Simulation summary

MACE-MPA-0 (machine-learned potential) gives delta-Al3Ni2 (P-3m1) (-3% uniaxial strain along [11-20], other dimensions held) a strain energy Es of 10.16 meV/atom and a uniaxial normal stress (compression negative) of -7.996 GPa.